First-principles data

Calculations on NbBaK₅As₄ [Cc] with r²SCAN+rVV10 yield an average volume per atom of 34.0 Å³ per atom.
Calculations on Al₄SrSe₇ [Pmn2₁] with r²SCAN+rVV10 shifted to the HSE06 gap yield a long-wavelength refractive index of 2.32, a high-frequency dielectric constant of 5.36, a n(589 nm) of 2.43, a Δn(λ → ∞) of 0.043, a birefringence value (Δn) at λ = 589 nm of 0.050 and an Abbe number (ν_d) of 16.
Calculations on PaRuP [P-6m2] with r2SCAN yield a mean atoms-in-molecules (AIM) charge on Pa of 1.73 e, a mean atoms-in-molecules (AIM) charge on Ru of -0.73 e and a mean atoms-in-molecules (AIM) charge on P of -0.99 e.
With r²SCAN+rVV10, we obtain for CoY₅Te₄ [I4/m] an electron effective mass m* of 1.40 m_0.
With r2SCAN, we obtain for InPd₃Ti [C2/m] a Ti 3d electron count per atom (filled states) of 2.7, a mean energy of the filled titanium 3d states measured from the Fermi level of -2.19 eV, a Pd 4d electron count per atom (filled states) of 9.3, a mean energy of the filled palladium 4d states measured from the Fermi level of -3.27 eV, an In 5s electron count per atom (filled states) of 1.1 and a mean energy of the filled indium 5s states measured from the Fermi level of -6.35 eV.
Calculations on VTi₂Te₄ [Cm] with r2SCAN yield an elastic stiffness constant C46 of 6.3 GPa.
With r2SCAN, we obtain for UPd2Si2 [I4/mmm] a partial DOS of U 6d states at E_F per eV and U atom of 0.48, a partial DOS of U 5f states at E_F per eV and U atom of 1.42, a partial DOS of Pd 4d states at E_F per eV and Pd atom of 0.32 and a partial DOS of Si 3p states at E_F per eV and Si atom of 0.27.
With r²SCAN shifted to the HSE06 gap, we obtain for SrSiN₂ [P2₁/c] a principal index of refraction at λ = 589 nm with vibration direction 44° from c of 2.11, a principal refractive index at 589 nm (20° from a) of 2.12 and an index of refraction for b-polarized light (589 nm) of 2.12.
With r2SCAN, we obtain for PtZr₂Si [Amm2] a ρλ along the worst axis of 20.6 ×10⁻¹⁶ Ω m².
With r2SCAN, we obtain for AgCu₄Pd [F4̄3m] (remark: metallic, and in good metals electrons carry most of the heat) a Pugh's ratio B/G of 2.75, a longitudinal sound velocity of 4.71 km/s, a transverse elastic wave velocity v_t of 2.33 km/s, an average elastic wave velocity v_m of 2.62 km/s, a θ_Debye of 331 K and a κ_min of 0.94 W/m·K.
Calculations on Mn₂CrV [Fm3̄m] with r²SCAN + spin-orbit coupling yield an orbital moment of V for a-axis magnetisation of -0.020 μB, an orbital moment of Cr for a-axis magnetisation of -0.018 μB and an orbital moment of Mn for a-axis magnetisation of 0.003 μB.
Calculations on NbLi₇O₆ [R3] with r2SCAN yield an elastic stiffness constant C11 of 170 GPa, an elastic stiffness constant C12 of 62.7 GPa, an elastic stiffness constant C13 of 65.6 GPa, an elastic stiffness constant C33 of 189 GPa, an elastic stiffness constant C44 of 79.8 GPa and an elastic stiffness constant C14 of 9.5 GPa.
Calculations on CuPdLaGe₂ [I4̄m2] with r2SCAN yield a V_zz(La) of 0.90 ×10²¹ V/m², an EFG asymmetry parameter η at the La site of 0.00, an absolute value of the nuclear quadrupole coupling constant of lanthanum of 4.50 MHz, a highest-frequency La NQR line of 0.965 MHz, a V_zz(Cu) of 0.07 ×10²¹ V/m² and an EFG asymmetry parameter η at the Cu site of 0.00.
With r²SCAN+rVV10, we obtain for SnPtTe₄ [P2/m] a real relative permittivity (n² − k²) at 633 nm of 0.85 and an optical dielectric constant (imaginary part, 633 nm) of 30.
With r²SCAN+rVV10, we obtain for copper antimony ditelluride [R3̄m] a calculated electronic band gap E_g with SOC included of 0.00 eV.
Calculations on the 119Sn Mössbauer spectrum of Ca2ZrSnO6 [R3] with r2SCAN yield a δ_IS (Sn, rel. to CaSnO₃ or SnO₂) of 0.07 mm/s, a ΔE_Q(Sn) of -0.14 mm/s, a V_zz(Sn) of 1.65 ×10²¹ V/m² and an EFG asymmetry parameter η at the Sn site of 0.00.